{"formula": "a-InGaZnO₄ model prepared by cooling at 270 K/ps", "case": "O atom (bonded to 1 In and 2 Ga; 1.98 Å from the defect) at interstitial H (charge -1; as a hydroxyl; nearest metals In at 2.6 Å, In at 2.7 Å, Ga at 2.8 Å, In at 2.8 Å and In at 3.0 Å)", "xc": "LAK on r2SCAN geometries", "remark": "such values missed their lab check; a learned potential made the glass; metals trap two of the electrons, and in HSE06 such forms are almost never as stable as charge +1; includes a lasting rearrangement of the glass; the sign means little, as η is near 1", "nuclear quadrupole coupling constant C_Q of ¹⁷O [MHz]": -3.78}